{"compound": "bare rutile TiO2(110)", "system": "C atom (in C3H9Si; bonded to 3 H and Si; C-Si 1.86 Å; one of 2 alike) of the adsorbed product of the step SiMe3(NMe2) → SiMe3* + NMe2*, coverage 0.87 per nm²", "method": "r2SCAN ΔSCF on r2SCAN+rVV10 geometries", "remark": "not checked against measurements; the product may have lower forms", "core-level C 1s binding-energy shift (relative to C bonded to 3 H and Si in gaseous SiMe3(NMe2)) [eV]": -0.16}
{"compound": "Ta5N6", "space_group": "No. 193", "system": "interstitial carbon (C_{i}) diffusion, C on the N site with that N atom displaced, slowest direction, along [001]", "method": "PBEsol + harmonic transition-state theory on rescaled r2SCAN geometries and vibrations", "remark": "not checked against measurements; the real crystal is probably full of vacancies, unlike this ideal one; most of the impurity would be trapped at vacancies, so a measured diffusivity would be lower", "log10 of the diffusivity in m²/s (100 °C)": -56.0, "log10 of the diffusivity in m²/s (400 °C)": -33.7, "log10 of the diffusivity in m²/s (800 °C)": -23.4, "activation energy of diffusion (Arrhenius slope at 400 °C) [eV]": 3.69, "log10 of the diffusion prefactor D0 in m²/s (400 °C)": -6.1}
{"compound": "O-adsorbed NiSi(010) (28.3 atoms/nm² on the bare surface, Pnma setting with b shortest)", "system": "removal of one surface atom as Ni(g), 1.13 nm² surface cell", "method": "RPBE//r2SCAN+rVV10", "remark": "not checked against measurements; a rebuilt layer, which a real surface needn't reach; an upper bound; r2SCAN+rVV10's magnetism here may be an artefact; the starting surface has a lower form", "removal energy (at the easiest site found, with any ligands taken from the surface) [eV]": 4.10}
{"compound": "amorphous In-Ga-Zn oxide (In:Ga:Zn = 5:1:3)", "system": "O atom (of a hydroxyl; neighbours In at 2.25 Å (which has 3 O), In at 2.27 Å (6 O), In at 2.34 Å (6 O); H at 0.986 Å; 0.99 Å from the defect) at interstitial H (charge -1; as a hydroxyl; nearest metals In at 2.3 Å, Zn at 2.5 Å, In at 2.5 Å, In at 2.7 Å and Zn at 3.0 Å)", "method": "HSE06 ΔSCF on r2SCAN geometries", "remark": "a learned potential made the glass; metals trap two of the electrons, and in HSE06 such forms are almost never as stable as charge +1; includes a lasting rearrangement of the glass; without the cell's charged background, about 0.2 eV higher per unit of positive charge", "core-level O 1s binding-energy shift (relative to its element's mean in the defect-free film) [eV]": 1.08}